Calculated properties

| crystal | system | functional | mean copper-copper bond length to the surface before the kick [Å] | average Br-Cu bond length to the surface before the kick [Å] | Cu-Br bond length within the group before the kick [Å] | net Bader charge on the group before the kick [e] | QTAIM charge of the kicked Cu atom prior to the kick [e] | mean Bader charge ⟨q_Cu⟩ of its bonding partners before the recoil [e] |
|---|---|---|---|---|---|---|---|---|
| initially clean Cu(111) surface with Br at a coverage of 4.6 × 10¹⁴ cm⁻² | recoil ejection of CuBr from the surface, kick along the outward normal to the group CuBr as a whole with ligands that it shared with its neighbours, which has 9 Cu-Cu and 2 Br-Cu bonds to the surface and whose Cu lies 2.02 Å below the highest atom, 0.66 nm² cell at 0 K | r2SCAN | 2.52 | 2.51 | 2.50 | -0.32 | 0.10 | 0.06 |